Calculated properties

formula  symmetry  functional  shear modulus [GPa]  Young's modulus [GPa]
Li2SrO2  P-3m1  DFT-r2SCAN  58  142